At the PBEsol on HSE06 geometries level, the V_O–Zr_Si pair in alpha-quartz SiO₂ in P3₂21 (charge +1, spin 1/2, about C1 symmetry, nucleus: O with 2 Si at 1.59 to 1.64 Å, 1.59 Å from the atom with the most spin) (remark: this charge is never the stable one) shows an isotropic ¹⁷O HFCC of -50.7 MHz, a ¹⁷O dipolar hyperfine coupling T (A∥ = a_iso + 2T) of -9.51 MHz, a ¹⁷O NQCC of -4.84 MHz and a Voronoi atomic spin population ρ of 0.066 electrons. According to HSE06, C on O's site in alpha-Al2O3 in R-3c (charge +1, spin 1/2, about C1 symmetry, nucleus: O with 4 Al at 1.84 to 2.17 Å, 2.51 Å from the atom with the most spin) (remark: this charge is never the stable one) has an isotropic ¹⁷O HFCC of -30.1 MHz, a ¹⁷O dipolar hyperfine coupling T (A∥ = a_iso + 2T) of -9.64 MHz, a ¹⁷O NQCC of 2.15 MHz, an EFG asymmetry parameter η of 0.21, a Voronoi atomic spin population ρ of 0.059 electrons and a local s-channel spin population (PAW-sphere projection) of 0.004 electrons. At the PBEsol on HSE06 geometries level, W on Ti's site in rutile TiO2 in P42/mnm (charge +1, spin 1/2, about D2h symmetry, nucleus: O with 3 Ti at 1.94 to 1.96 Å, 5.44 Å from the atom with the most spin, mean of 4 alike) shows an isotropic ¹⁷O HFCC of -1.42 MHz, a ¹⁷O dipolar hyperfine coupling T (A∥ = a_iso + 2T) of 0.05 MHz, a ¹⁷O NQCC of 0.93 MHz and a Voronoi atomic spin population ρ of 0.001 electrons. According to HSE06, the Hᵢ–N_O pair in Si₂N₂O in Cmc2₁ (charge -1, spin 1/2, about Cs symmetry, nucleus: O with 2 Si at 1.62 to 1.63 Å, 3.81 Å from the atom with the most spin, mean of 2 alike) (remark: this charge is never the stable one) has an isotropic ¹⁷O HFCC of -11.0 MHz, a ¹⁷O dipolar hyperfine coupling T (A∥ = a_iso + 2T) of -0.28 MHz, a ¹⁷O NQCC of -5.41 MHz, an EFG asymmetry parameter η of 0.06, a Voronoi atomic spin population ρ of 0.004 electrons and a local s-channel spin population (PAW-sphere projection) of 0.001 electrons. According to HSE06, the V_O–N_O pair in beta-Ga₂O₃ (charge 0, spin 1/2, on the O site with 3 Ga at a mean 1.91 Å and the O site with 4 Ga at a mean 2.01 Å, about Cs symmetry, nucleus: O with 3 Ga at 1.84 to 1.94 Å, 3.48 Å from the atom with the most spin, mean of 2 alike) (remark: this charge is never the stable one) has an isotropic ¹⁷O HFCC of -7.95 MHz, a ¹⁷O dipolar hyperfine coupling T (A∥ = a_iso + 2T) of -1.38 MHz, a ¹⁷O NQCC of 6.64 MHz, an EFG asymmetry parameter η of 0.03, a Voronoi atomic spin population ρ of 0.012 electrons and a local s-channel spin population (PAW-sphere projection) of 0.001 electrons. At the DD-PBE0 on HSE06 geometries level, Ti_Zr in monoclinic ZrO₂ (charge -2, spin 1, about C1 symmetry, nucleus: O with 2 Zr at 1.98 to 2.08 Å and 1 Ti at 2.15 Å, 2.15 Å from the atom with the most spin) shows an isotropic ¹⁷O HFCC of 1.32 MHz, a ¹⁷O dipolar hyperfine coupling T (A∥ = a_iso + 2T) of -0.48 MHz, a ¹⁷O NQCC of 0.34 MHz and a Voronoi atomic spin population ρ of 0.019 electrons. At the DD-PBE0 on HSE06 geometries level, Oᵢ in MgO (charge +1, spin 1/2, about C2h symmetry, nucleus: O with 1 O at 1.32 Å and 3 Mg at 1.95 to 2.12 Å, part of the defect and with the most spin, mean of 2 alike) shows an isotropic ¹⁷O HFCC of -37.5 MHz, a ¹⁷O dipolar hyperfine coupling T (A∥ = a_iso + 2T) of -75.9 MHz and a Voronoi atomic spin population ρ of 0.403 electrons. At the r2SCAN on HSE06 geometries level, the Si_Hf–C_O pair in monoclinic HfO₂ (charge +1, spin 1/2, on the O site with 4 Hf at a mean 2.20 Å, about C1 symmetry, nucleus: O with 3 Hf at 2.06 to 2.16 Å, 2.85 Å from the atom with the most spin) (remark: this charge is never the stable one; in a test radical the isotropic part was over 25% off the all-electron value) shows an isotropic ¹⁷O HFCC of -6.28 MHz and a ¹⁷O dipolar hyperfine coupling T (A∥ = a_iso + 2T) of -1.72 MHz. According to r2SCAN on HSE06 geometries, Ga_Hf in HfZrO₄ in Pc (polar orthorhombic phase, Hf and Zr in alternate (001) planes, charge 0, spin 1/2, about C1 symmetry, nucleus: O with 1 Ga at 2.03 Å, 1 Hf at 2.36 Å and 1 Zr at 2.36 Å, with the most spin) (remark: a lower, rearranged state exists; in a test radical the isotropic part was over 25% off the all-electron value) has an isotropic ¹⁷O HFCC of -92.4 MHz and a ¹⁷O dipolar hyperfine coupling T (A∥ = a_iso + 2T) of -112 MHz. At the HSE06 level, a vacancy of O next to a vacancy of O in HfSiO4 in I41/amd (charge +1, spin 1/2, about C2v symmetry, nucleus: O with 1 Si at 1.66 Å and 2 Hf at 2.13 to 2.28 Å, 1.66 Å from the atom with the most spin, mean of 2 alike) shows an isotropic ¹⁷O HFCC of -3.04 MHz, a ¹⁷O dipolar hyperfine coupling T (A∥ = a_iso + 2T) of -5.28 MHz, a ¹⁷O NQCC of -2.77 MHz, an EFG asymmetry parameter η of 0.46, a Voronoi atomic spin population ρ of 0.032 electrons and a local s-channel spin population (PAW-sphere projection) of 0.001 electrons. At the r2SCAN on HSE06 geometries level, N_O in rutile GeO₂ (charge +2, spin 1/2, about C1 symmetry, nucleus: O with 3 Ge at 1.84 to 1.90 Å, 2.47 Å from the atom with the most spin) (remark: this charge is never the stable one; in a test radical the isotropic part was over 25% off the all-electron value) shows an isotropic ¹⁷O HFCC of -0.02 MHz and a ¹⁷O dipolar hyperfine coupling T (A∥ = a_iso + 2T) of -2.83 MHz. At the r2SCAN on HSE06 geometries level, Os on Ga's site in InGaZnO4 in P2/m (Ga and Zn ordered in rows, charge +2, spin 1/2, about Cs symmetry, nucleus: O with 1 Os at 1.82 Å, 1 Ga at 2.01 Å and 1 Zn at 2.15 Å, 1.82 Å from the atom with the most spin, mean of 2 alike) (remark: in a test radical the isotropic part was over 25% off the all-electron value) shows an isotropic ¹⁷O HFCC of -15.2 MHz and a ¹⁷O dipolar hyperfine coupling T (A∥ = a_iso + 2T) of -19.0 MHz.